N_O in amorphous In-Ga-Zn-O (In:Ga:Zn = 1:2:1), site: O, original coordination: 2 Ga (1.84, 1.87 Å) + 1 Zn (2.33 Å), Fermi level: CBM, reference states: ½N2 and ½O2 by HSE06 (remark: a learned potential made the glass; not checked against measurements, and a related check on crystals missed; a single hole may be bound too weakly; one site in one model) => formation energy at charge 0 4.43 eV
CH2 adsorbed on Ni-terminated δ-Ni2Si(100) (axes b < a < c) by rev-vdW-DF2 (remark: this method missed its lab check) => reaction energy of formation from gaseous CH4 and gaseous H2 1.02 eV
Al(CH3CH(CH2)CH3)3Cl adsorbed on the Al-terminated γ-TiAl(110) surface by optB88-vdW//rev-vdW-DF2 (remark: the same calculation in rev-vdW-DF2 missed its lab check) => formation energy taking Al(s), CH4(g), HCl(g) and H2(g) as the reference states 4.62 eV
MoHO2Cl* on Mo(110) by RPBE//rev-vdW-DF2 (remark: the same calculation in rev-vdW-DF2 missed its lab check) => formation energy taking Mo(s), HCl(g), H2O(g) and H2(g) as the reference states -3.01 eV